Calculated properties

- Hf2TiAl (P4/mmm): r2SCAN meta-GGA mean Hf Bader volume 20.0 Å^3, mean Ti Bader volume 14.3 Å^3, mean Al Bader volume 21.6 Å^3
- Ca11Au4Sn9 (Cmmm): r2SCAN meta-GGA mean atomic volume 26.3 Å^3/atom
- LaSc3Zn4 (P4/mmm): r2SCAN meta-GGA formation energy from the elements -0.32 eV per atom
- RbLa2CoO5 (P4/mbm): r2SCAN+U electron mass m* in the basal (ab) plane 29 m0, electron effective mass along c 22 m0